## NaCl-type magnesium selenide, ε = -3% along [111], all other strain components zero
HSE results
remark: without LO-TO splitting
maximum zone-center phonon frequency (no LO-TO splitting): 201 cm^-1

## TlMnF₆ [R3̄]
AM05 results
remark: doubtful: it includes the strain energy of another functional's geometry
formation enthalpy: -2.06 eV atom⁻¹

## γ'-MoC [P63/mmc], at 4 GPa
PET-OMat-S (machine-learned potential) results
cell volume per atom: 10.3 Å3/atom

## Ba₄N₂HCl [R3̄m], at the lattice parameters of Sr₄N₂HCl
r2SCAN+D3(BJ)-ATM results
minimum optical phonon frequency ω_min at the Γ point (imaginary modes negative): 38.43 cm^-1

## WRu₄Al₃ [I4/mmm]
GGA-PBEsol results
DOS within ~0.2 eV of EF: 0.342 states/eV per atom
Voigt–Reuss–Hill shear modulus: 130.7 GPa
VRH-averaged elastic modulus E: 334.1 GPa
single-crystal elastic constant C11: 431.8 GPa
single-crystal elastic constant C12: 161.0 GPa
single-crystal elastic constant C13: 163.3 GPa

## In₂Al₃N₄As [R3m]
BLYP results
calculated bandgap: 0.00 eV

## InAlO₃ [P6₃/mmc], pressure: 3 GPa
r²SCAN results
cell volume per atom: 10.7 Å3/atom

## CaMgAu₂Al [I4̄m2]
r2SCAN+SOC results
remark: doubtful: it includes the strain energy of another functional's geometry
formation enthalpy: -0.69 eV atom⁻¹

## MgZnSn₂P₃Sb [P1]
HSE results
avg. distance from Mg to its 4 NNs: 2.597 angstrom

## ordered GaSe₀.₅S₀.₅ [R3m], -1% strain applied along the [11̄00] axis
HSE06+D3(BJ) results
cell volume per atom: 22.1 Å3/atom

## pyrite-type magnesium peroxide
GGA-PBEsol results
minimum optical phonon frequency ω_min at the Γ point (imaginary modes negative): 217.3 cm^-1
orientation-averaged phonon thermal conductivity at 300 K: 35.61 W/m-K
direction-averaged lattice contribution to the thermal conductivity at 300 K with every element isotopically pure: 37.66 W/m-K

## Cs₂KRbPt₂C₄ [Cm]
GGA-PBEsol results
minimum optical phonon frequency ω_min at the Γ point (imaginary modes negative): 32.43 cm^-1